First-principles data

Compound  Case  Functional  Remark  Result
Ti5Si3(0001) slab with one Sn atom substituted at the Ti site 0.2 Å below its Si/Ti-terminated surface  -  RPBE on rescaled rev-vdW-DF2 geometries  the same calculation in rev-vdW-DF2 missed its lab check on pure metals  substitution energy (Sn taken from solid α-Sn, Ti returned to solid Ti) 0.25 eV; segregation energy (from the like site 5.1 Å deep, negative if this site is favored) -1.92 eV
substitutional Pd at the Ti site 4.6 Å below the Si/Ti-terminated C54-TiSi2(131) surface  axis convention a < b < c  r2SCAN+rVV10 on rescaled rev-vdW-DF2 geometries  the same calculation in rev-vdW-DF2 missed its lab check on pure metals  substitution energy (Pd taken from solid Pd, Ti returned to solid Ti) 1.34 eV
Rh in place of one Si atom 4.5 Å below the Si-terminated hexagonal MoSi2(10-11) surface  -  rev-vdW-DF2  this method missed its lab check on pure metals  substitution energy (Rh taken from solid Rh, Si returned to solid Si) 1.39 eV
single Zr-for-Mo substitution in the uppermost atomic plane of Mo(111)  -  rev-vdW-DF2  this method missed its lab check on pure metals  substitution energy (Zr taken from solid Zr, Mo returned to solid Mo) -1.06 eV; segregation energy (from the like site 5.2 Å deep, negative if this site is favored) -1.12 eV
one Sb atom filling a single Al vacancy in the top atomic layer of the Al-terminated (100) facet of NiAl  -  RPBE on rescaled rev-vdW-DF2 geometries  the same calculation in rev-vdW-DF2 missed its lab check on pure metals; the clean slab may be magnetic; run without spin, though it may be magnetic; metastable, as the impurity lies lower away from the site  substitution energy (Sb taken from gaseous SbH3 minus 3/2 H2, Al returned to solid Al) -1.23 eV